With HSE06 hybrid DFT, we obtain for tetragonal Mg3Pd4Al in #139 a formation energy of -0.9 eV per atom.
With PET-OMat-S (machine-learned potential), we obtain for trigonal MgDy2S3 in #164 a formation energy of -1.8 eV per atom.
With r2SCAN meta-GGA, we obtain for cubic PdPt3Si8 in #221 a formation energy of -0.4 eV per atom.
With RPA@r²SCAN, we obtain for monoclinic ZnGeO3 in #11 a formation energy of -1.8 eV per atom.